- TiMoGe4 in C2/m, monoclinic: GAM D(E) averaged from about 0.4 eV below to about 0.4 eV above E_F 0.375 states/eV per atom
- Al2Ga2N2PSb in Amm2: rMGGAC D(E) averaged from about 0.4 eV below to about 0.4 eV above E_F 0.126 states/eV per atom
- Y5Ge3O in P63/mcm, Lu substituting for Y (8-fold site), 1 in 20: r2SCAN+SOC D(E) averaged from about 0.4 eV below to about 0.4 eV above E_F 0.378 states/eV per atom
- Ag2Ti2HfS6 in P-31m, trigonal: r2SCAN D(E) averaged from about 0.4 eV below to about 0.4 eV above E_F 0.567 states/eV per atom
- MgSnIn4Se8 in R3m, rhombohedral: HISS D(E) averaged from about 0.4 eV below to about 0.4 eV above E_F 0.131 states/eV per atom
- PtAgGa2 in Pmc21, orthorhombic: PBEsol (remark: doubtful) D(E) averaged from about 0.4 eV below to about 0.4 eV above E_F 0.256 states/eV per atom
- D019 Fe3Ge in P63/mmc, Ni substituting for Fe, 5.56% Ni: r2SCAN D(E) averaged from about 0.4 eV below to about 0.4 eV above E_F 0.564 states/eV per atom, spin polarisation near the Fermi level -26.42 %, net spin magnetic moment per cell 43.85 μB, maximum local spin moment 2.730 μB
- distrontium cuprate in Immm, orthorhombic: HISS D(E) averaged from about 0.4 eV below to about 0.4 eV above E_F 0.084 states/eV per atom
- MgCu2SbS4 in I-42m, tetragonal, neutral point defect v_{Cu}, 32-atom simulation cell: r2SCAN+D3(BJ)+SOC D(E) averaged from about 0.4 eV below to about 0.4 eV above E_F 0.303 states/eV per atom
- Hf5Zr2C3N4 in Cm: optPBE-vdW D(E) averaged from about 0.4 eV below to about 0.4 eV above E_F 0.246 states/eV per atom
- Zr5TaSi4 in P4/m, tetragonal, neutral point defect Si_{i}, 30-atom simulation cell: PBEsol D(E) averaged from about 0.4 eV below to about 0.4 eV above E_F 0.492 states/eV per atom
- V4ZnGeC2 in P-6m2, N substituting for C, 1 in 8: HSE06 D(E) averaged from about 0.4 eV below to about 0.4 eV above E_F 0.434 states/eV per atom
- Nb9Te17Se in Cm, monoclinic: vdW-DF2 D(E) averaged from about 0.4 eV below to about 0.4 eV above E_F 0.489 states/eV per atom
- Ni7Ru in P-6m2, hexagonal: PBEsol+SOC D(E) averaged from about 0.4 eV below to about 0.4 eV above E_F 1.678 states/eV per atom, maximum local spin moment 0.804 μB, maximum on-site orbital magnetic moment (absolute value) 0.063 μB
- La2PdZnAs2O2 in P-4m2, neutral Pd-on-As antisite, 32-atom cell: r2SCAN D(E) averaged from about 0.4 eV below to about 0.4 eV above E_F 0.356 states/eV per atom
- Ag3GaBi3S8 in R-3m, rhombohedral, neutral point defect Ga_{S} (5-fold site), 30-atom simulation cell: r2SCAN+D3(BJ)-ATM D(E) averaged from about 0.4 eV below to about 0.4 eV above E_F 0.154 states/eV per atom